ωB97M-V/SMD//B3LYP-D4 predicts that the intermediate in the aqueous cleavage of the Si-N bond of Si(OH)3-NHSiH3 (a cluster model of silicon nitride) by HF with HCl (3 further explicit waters, etchant at 1 mol/L, its parts already together, associative path; at this point: adduct) has a Si-N Wiberg bond order (bond to the leaving group) of 0.43, an IAO charge on the central Si atom of 1.91 e, an IAO partial charge of the leaving nitrogen atom of -0.94 e and a WBI(Si–F, new bond) of 0.52.
ωB97M-V/SMD//B3LYP-D4 gives the first transition state in the aqueous cleavage of the Si-N bond of Si(OH)3-NH2 (a cluster model of silicon nitride) by acid hydrolysis with H3O⁺ (4 further explicit waters, etchant at 1 mol/L, associative path; at this point: Si-O forms) a Si-N Wiberg bond order (bond to the leaving group) of 0.51, an IAO charge on the central Si atom of 1.90 e, an IAO partial charge of the leaving nitrogen atom of -0.78 e and a Wiberg bond index of the forming Si–O bond of 0.18.
ωB97M-V/SMD//B3LYP-D4 gives the second transition state in the aqueous cleavage of the Si-N bond of SiH(NH2)2-NHSiH3 (a cluster model of hydrogen-rich nitride or polysilazane) by HF2⁻ (3 further explicit waters, etchant at 1 mol/L, associative path; at this point: Si-F forms) a Si-N Wiberg bond order (bond to the leaving group) of 0.69, an IAO charge on the central Si atom of 1.54 e, an IAO partial charge of the leaving nitrogen atom of -1.20 e and a Wiberg bond index of the forming Si–F bond of 0.15.
ωB97M-V/SMD//B3LYP-D4 predicts that the third transition state in the aqueous cleavage of the Si-N bond of Si(OSiH3)(NH2)2-NHSiH3 (a cluster model of silicon oxynitride) by HF2⁻ (3 further explicit waters, etchant at 1 mol/L, associative path; at this point: H transfer) has a Si-N Wiberg bond order (bond to the leaving group) of 0.42, an IAO charge on the central Si atom of 1.82 e and an IAO partial charge of the leaving nitrogen atom of -0.96 e.
ωB97M-V/SMD//B3LYP-D4 gives the first transition state in the aqueous cleavage of the Si-N bond of Si(NH2)2F-NHSiH3 (a cluster model of silicon nitride) by H3PO4 (3 further explicit waters, etchant at 1 mol/L, associative path; at this point: Si-O forms) a Si-N Wiberg bond order (bond to the leaving group) of 0.83, an IAO charge on the central Si atom of 1.89 e, an IAO partial charge of the leaving nitrogen atom of -1.20 e and a Wiberg bond index of the forming Si–O bond of 0.07.
ωB97M-V/SMD//B3LYP-D4 gives the third intermediate in the aqueous cleavage of the Si-N bond of Si(NH2)2(OH)-NHSiH3 (a cluster model of silicon nitride) by water (helped by acetic acid) (3 further explicit waters, etchant at 1 mol/L, associative path; at this point: adduct) a Si-N Wiberg bond order (bond to the leaving group) of 0.78, an IAO charge on the central Si atom of 1.79 e and an IAO partial charge of the leaving nitrogen atom of -1.18 e.
ωB97M-V/SMD//B3LYP-D4 gives the first transition state in the aqueous cleavage of the Si-N bond of Si(OPO(OH)2)(OH)2-NHSiH3 (a cluster model of nitride in phosphoric acid) by HF (3 further explicit waters, etchant at 1 mol/L, associative path; at this point: Si-F forms) a Si-N Wiberg bond order (bond to the leaving group) of 0.55, an IAO charge on the central Si atom of 1.90 e, an IAO partial charge of the leaving nitrogen atom of -0.96 e and a Wiberg bond index of the forming Si–F bond of 0.15.
ωB97M-V/SMD//B3LYP-D4 predicts that transition state 1 of the aqueous Si(NHSiH3)2F-NHSiH3 + H3PO4 reaction (Si-N cleavage, silicon nitride cluster model) (3 further explicit waters, etchant at 1 mol/L, associative path; at this point: Si-O forms) has a Si-N Wiberg bond order (bond to the leaving group) of 0.75, an IAO charge on the central Si atom of 1.84 e, an IAO partial charge of the leaving nitrogen atom of -1.17 e and a Wiberg bond index of the forming Si–O bond of 0.06.